Calculated properties

1. α-cristobalite SiO2(101) slab bearing 4.9 single silanols (≡Si-OH) per square nanometer of surface, band of the torsion of OH bonded to Si (one mode per cell) at the reacting site before the step O-HfCl3* + NH3 → O-HfCl2(NH2)* + HCl (earlier: HfCl4 binds at O-H and loses Cl as HCl), computational cell 1.6 nm² in area: r2SCAN+rVV10 (remark: such values missed their lab check in r2SCAN+rVV10) harmonic wavenumber 509 cm-1, harmonic wavenumber with D in place of H 369 cm-1
2. H-terminated Si(100)-(2×1) (one H per dimer atom), band of the bend of SiH bonded to three Si (2 modes per cell) at the reacting site before the step Si-H* + Si(nPr)(OMe)3 → Si-Si(nPr)(OMe)2* + MeOH, computational cell 1.2 nm² in area: GGA-PBEsol harmonic wavenumber (intensity-weighted mean) 582 cm-1
3. β-Si3N4(0001) with NH2 and NH coverages of 6.0 and 6.0 nm⁻², band of the scissor of NH2 bonded to Hf and Si (one mode per cell) at the reacting site after the step N-H* + Hf(NEtMe)4 → N-Hf(NEtMe)3* + HNEtMe, computational cell 1.5 nm² in area: rev-vdW-DF2 (remark: such values missed their lab check in r2SCAN+rVV10; the product may have lower forms) harmonic wavenumber 1531 cm-1
4. Ge(100)-(2×1), with one OH and one H on each dimer, and every OH on the same side of the row, loss peak (mostly the Ge-H stretch of GeH bonded to three Ge) in the infrared difference spectrum (after less before, reacting groups only, field normal to the surface, 20 cm-1 line width) of the step O-H* + HfCl4 → O-HfCl3* + HCl, 1.3 nm² cell: r2SCAN+rVV10 (remark: the product may have lower forms) harmonic wavenumber 2072 cm-1
5. InGaZnO4 [P2/m], nitrogen-vacancy pair (N_O–V_In), Ga and Zn ordered in rows, charge +4, C1 symmetry, local vibrational mode: the 3rd highest of 5, mainly a stretch of O-N: PBEsol at r2SCAN's lattice (remark: its lab check passed, but had no case like this; the structure may be metastable in r2SCAN) harmonic wavenumber 1010 cm-1
6. gaseous HfI2⁺, doublet, cation of: hafnium diiodide: ωB97X-D3(BJ) harmonic wavenumber (mode 1 of 3 in ascending order) 51 cm-1, harmonic wavenumber (mode 2 of 3 in ascending order) 241 cm-1, harmonic wavenumber (mode 3 of 3 in ascending order) 266 cm-1
7. 4H-SiC, sulfur-oxygen pair (S_C–O_i), 4H polytype, charge 0, Cs symmetry, local vibrational mode: the 2nd highest of 2, in a phonon gap: RPBE at r2SCAN's lattice (remark: its lab check passed, but had no case like this; the structure may be metastable in r2SCAN) harmonic wavenumber 688 cm-1
8. m-HfO2, fluorine-hydrogen pair (F_i–H_i), charge +1, C1 symmetry, local vibrational mode: the 2nd highest of 3, a bend or wag of H across its bond to O: r²SCAN harmonic wavenumber 915 cm-1, harmonic wavenumber (¹⁸O in place of ¹⁶O at an O 0.97 Å from the defect's H) 911 cm-1